DFT results

Calculations on CrMo2Co5 (Cmmm) with r2SCAN (remark: doubtful) yield a bulk modulus B of 167 GPa.
With EAM (force field), we obtain for Ni6Co5Al (Immm) a bulk modulus B of 159 GPa.
Calculations on YGeS (P4/nmm) with PET-OMAD-S (machine-learned potential) yield a bulk modulus B of 83 GPa.
With PBEsol, we obtain for CoPtNi2Si5 (P3m1) a bulk modulus B of 174 GPa.